First-principles data

We ran r2SCAN+SOC on tetragonal BaGe2MgPt (space group I-4m2) and found that its density of states within about 0.2 eV of the Fermi level is 0.389 states/eV per atom.
We ran PBEsol on a thin (11-20)-oriented layer of AgLaPb (about 7 Å thick, with Mg for the outermost Ag) and found that its density of states within about 0.2 eV of the Fermi level is 0.657 states/eV per atom.
We ran HSE06 on the (100) facet of tetragonal Ga3MgPt (space group I4mm) (7.6 Å film) (remark: doubtful) and found that its density of states within about 0.2 eV of the Fermi level is 0.264 states/eV per atom.
We ran PBEsol on the (10-10) facet of hexagonal CuGe2Mg3Y3 (space group P-62m) (12.4 Å film) and found that its density of states within about 0.2 eV of the Fermi level is 0.509 states/eV per atom.
We ran PBEsol on a thin (100)-oriented layer of GaIr2Ta (about 8 Å thick ({110} on the underlying tetragonal axes), with In for the outermost Ga) (remark: doubtful) and found that its density of states within about 0.2 eV of the Fermi level is 0.613 states/eV per atom.
When the (100) surface of La4Cu2O (space group I4/mmm) (9.8 Å film) is calculated with HSE06, the density of states within about 0.2 eV of the Fermi level is 0.716 states/eV per atom.
We ran PBEsol on the (100) surface of HfWSi (space group Pnma) (6.9 Å film) and found that its density of states within about 0.2 eV of the Fermi level is 0.774 states/eV per atom.
We ran r2SCAN+D3(BJ) on a sheet of TaPt2SSe5 (space group Cm) (1 layer) and found that its density of states within about 0.2 eV of the Fermi level is 0.447 states/eV per atom.
When orthorhombic CuGe2P3 (space group Imm2) is calculated with r2SCAN+rVV10, the density of states within about 0.2 eV of the Fermi level is 0.048 states/eV per atom.
We ran v2-sregTM on Sc5Al3 (space group P4/mmm) and found that its density of states within about 0.2 eV of the Fermi level is 0.866 states/eV per atom.
When the (110) facet of monoclinic Co4FeNi8 (space group C2/m) (9.5 Å film) is calculated with BEEF-vdW, the density of states within about 0.2 eV of the Fermi level is 1.205 states/eV per atom, the spin polarisation near the Fermi level is -76.33 % and the largest spin moment on one atom is 2.779 μB.
When the (100) facet of tetragonal BFe2SiY (space group I4mm) (3.7 Å film) is calculated with HSE06, the density of states within about 0.2 eV of the Fermi level is 0.428 states/eV per atom and the largest spin moment on one atom is 2.812 μB.